First-principles data

formula  space group  case  theory  remark  result
CaClO  -  neutral chlorine vacancy in a sheet, 24-atom cell  r2SCAN+D3(BJ)-ATM  doubtful  CBM depth below vacuum 5.12 eV
scheelite-type ScVO4  I41/a  Pb substituting for V, 1 in 4  r2SCAN+rVV10  -  total magnetic moment per cell 1 μ_B; maximum local spin moment 0.215 μ_B
TiNiSi  P-62m  -  DFT-LDA  -  electronic density of states near the Fermi level (within about 0.4 eV) 0.685 states/eV per atom
La2PdRh2  #127  (100) slab, 3.7 Å film  HISS  doubtful: it includes the strain energy of another functional's geometry  surface formation energy 1.06 J m-2
HfPd2Pt  #139  (100) slab, 9.9 Å film  HSE12s  doubtful: it includes the strain energy of another functional's geometry  surface formation energy 1.95 J m-2
Cu4PdY5  #123  -  DFT (PBEsol)  without LO-TO splitting  ω_max(Γ) 178 cm-1
Pd3Sn  #139  (100) slab, 6.1 Å film  r2SCAN meta-GGA  -  mean NN distance 2.734 Å; height difference between the highest and lowest nuclei in the film 4.098 Å; minimum interatomic distance 2.700 Å
Au4BiIn7  #215  cadmium atom occupying an indium lattice site (site 1 of 3), 1 in 14  r2SCAN+SOC  -  electronic density of states near the Fermi level (within about 0.4 eV) 0.330 states/eV per atom
OTiZr3  #221  -  HSE06 hybrid DFT  -  electronic density of states near the Fermi level (within about 0.4 eV) 0.615 states/eV per atom
GeSb2Te4  #160  manganese atom occupying an antimony lattice site (site 2 of 2), 1 in 8  PBEsol+DMFT  -  largest long-lived d-shell local moment in the paramagnetic state 4.750 μ_B; maximum instantaneous local moment of a d shell 4.778 μ_B
Zr2V3Ir  R-3m  Ta substituting for V, 1 in 12  HSE06 hybrid DFT  -  substitutional energy 0.21 eV
PtY3Zn2  #164  neutral hydrogen interstitial, 36-atom cell  WC  -  electronic density of states near the Fermi level (within about 0.4 eV) 0.620 states/eV per atom
I2S2Ti  -  isolated sheet  r2SCAN+D3(BJ)  -  CBM depth below vacuum 5.05 eV
CoGeMnTi  #216  -  DFT (PBEsol)  -  volume 11.9 Å³/atom
CaIn2S3Te  #5  -  r2SCAN meta-GGA  doubtful: the cell and its end members may not have kept one structure  E_mix (ref. CaIn2Te4 and CaIn2S4, both I422) 26.05 meV atom⁻¹
CCoFeGe2La2  #8  (010) slab, 10.1 Å film  HSE06 hybrid DFT  -  calculated band gap 0.00 eV
As3Ca2La4N2  #139  -  r2SCAN+rVV10  -  electronic density of states near the Fermi level (within about 0.4 eV) 0.222 states/eV per atom
IrRu7Si8  #69  neutral silicon vacancy (next to 2 Ir and 6 Ru), 32-atom cell  DFT (PBEsol)  doubtful  electronic density of states near the Fermi level (within about 0.4 eV) 0.197 states/eV per atom
C14 Laves phase ScTc2  -  zirconium atom occupying a scandium lattice site, 1 in 12  r2SCAN meta-GGA  -  electronic density of states near the Fermi level (within about 0.4 eV) 0.852 states/eV per atom
AgTiZn6  #123  lithium atom occupying a zinc lattice site (next to 2 Ag, 2 Ti and 8 Zn), 1 in 24  r2SCAN meta-GGA  -  a 4.070 Å; c 7.092 Å; average distance from the impurity site to the 12 nearest atoms 2.757 Å; relative change in volume per atom -0.101 %
AcClO  #129  (100) slab, 6.3 Å film  r2SCAN meta-GGA  -  surface formation energy 0.83 J m-2
K2MnH6  Fm-3m  Al substituting for Mn, 1 in 4  PBEsol+DMFT  -  largest long-lived d-shell local moment in the paramagnetic state 3.262 μ_B; maximum instantaneous local moment of a d shell 3.421 μ_B
Fe3Ni  #139  gold atom occupying an iron lattice site (site 1 of 2), 1 in 27  SOGGA  doubtful: it includes the strain energy of another functional's geometry  substitutional energy 0.16 eV
MoSe2Te2W  #12  -  rev-vdW-DF2  -  formation enthalpy -0.36 eV per atom
Mg3PtPd2Ga3  P-62m  (10-10) surface, 18.0 Å film  TM  -  work function Φ 4.08 eV
YAlSi  P31m  neutral Y vacancy, 54-atom cell, from the pure elements  HSE06 hybrid DFT  doubtful: it includes the strain energy of another functional's geometry  formation enthalpy 3.01 eV
Hf2Si4Ti3  #14  aluminum atom occupying a silicon lattice site (next to 3 Hf, 1 Si and 5 Ti), 6.25% Al  r2SCAN meta-GGA  -  electronic density of states near the Fermi level (within about 0.4 eV) 0.591 states/eV per atom
Cu3Gd3Sb4  #220  -  DFT (PBEsol)  -  a 9.494 Å
Cu4MgY  #216  -  HSE06 hybrid DFT  doubtful: it includes the strain energy of another functional's geometry  formation enthalpy -0.23 eV per atom
Ga4N3P  Pmn21  neutral Ga vacancy (site 3 of 3), 32-atom cell, from the pure elements  r2SCAN+rVV10  doubtful: it includes the strain energy of another functional's geometry  formation enthalpy 5.98 eV
Pd3Cu3Ga2  Pmmm  -  r2SCAN meta-GGA  -  a 3.838 Å; b lattice parameter 3.916 Å; c 7.159 Å
CuPtSb  Cmce  (001) surface, 12.9 Å film  vdW-DF3-opt2  -  electronic density of states near the Fermi level (within about 0.2 eV) 0.508 states/eV per atom